Calculated properties

Within transition-state theory on rev-vdW-DF2//r²SCAN+rVV10, the reaction O-[C3H9Si]* + Ru(acac)3 → O-Ru(acac)2* + [C3H9Si]acac (Ru(acac)3 = tris(acetylacetonato)ruthenium) at a full inhibitor layer of (dimethylamino)trimethylsilane (bound by SiMe3(NMe2) + H* → SiC3H9* + C2H7N; 0.7 per nm²) on model SiOCH: methylated a-SiO2, 2.8 Si-CH3 nm⁻², 1.4 OH nm⁻² (1.45 nm² supercell, gas pressure 10 Pa) (remark: not checked against measurements; a higher saddle may lie on the way; crowded by its periodic images; from a constrained structure, not a true saddle; one patch of a glass that a learned potential made; the slab may have a lower form; with estimated vibrations) is found to have a log10(k/s⁻¹) from the adsorbed state at 250 °C of -17.2.